DFT results

With r2SCAN+rVV10, we obtain for K5Te3 (I4/m, No. 87) a single-crystal elastic constant C11 of 33.8 GPa, a single-crystal elastic constant C12 of 12.0 GPa, a single-crystal elastic constant C13 of 9.8 GPa, a single-crystal elastic constant C33 of 32.0 GPa, a single-crystal elastic constant C44 of 10.0 GPa and a single-crystal elastic constant C66 of 14.1 GPa.

With r²SCAN, we obtain for Y4Ru3 (I-43m, No. 217) an atomic volume of 21.8 A^3/atom.

With r²SCAN, we obtain for Ta2O3(SeO3)2 (P21/c, No. 14) an atomic volume of 14.5 A^3/atom.

Calculations on Mg15Sn (P-6m2, No. 187) with r²SCAN yield a computed Eg of 0.00 eV.

Calculations on TiNb14Mo (Cmmm, No. 65) with r²SCAN yield a magnitude of e²qQ/h at the Mo site of 0.616 MHz and a highest Mo NQR frequency of 0.184 MHz.

With r²SCAN, we obtain for Ca2LaZn6 (P6/mmm, No. 191) a magnitude of e²qQ/h at the La site of 36.2 MHz, a highest La NQR frequency of 7.76 MHz, a Zn-site Vzz of 7.40 ×10²¹ V/m², a η of the EFG at Zn of 0.21, a magnitude of e²qQ/h at the Zn site of 21.8 MHz and a highest Zn NQR frequency of 6.49 MHz.

Calculations on GaSiSe3 (C2/m, No. 12) with r2SCAN+rVV10 yield an n-type DOS effective mass of 2.0 m0, a NC (300 K) of 7e+19 cm^-3, an energy separation between the two lowest conduction bands of 0.18 eV, an effective mass of a hole (m*h) of 0.88 m0, a density of states effective mass of holes of 1.5 m0 and a 300 K effective density of valence-band states NV of 4.6e+19 cm^-3.

Calculations on C2H4N4O (P21/c, No. 14) with r2SCAN+rVV10 yield a formation energy of -0.13 eV/atom.

With r²SCAN, we obtain for LaNi3Cu2 (P6/mmm, No. 191) an atomic volume of 14.4 A^3/atom.

With r²SCAN, we obtain for ZrNi4Ga (F-43m) an ε2^inter(3 eV) of 18 and an ε2^inter(5 eV) of 10.

With r²SCAN, we obtain for ZrFeNi4 (F-43m, No. 216) a magnetic moment per atom of 0.69 μ_B/atom.

Calculations on Mg8RuPd2 (Immm, No. 71) with r²SCAN yield a mean Bader charge on magnesium atoms of 1.45 e, a mean Bader charge on ruthenium atoms of -4.86 e and a mean Bader charge on palladium atoms of -3.37 e.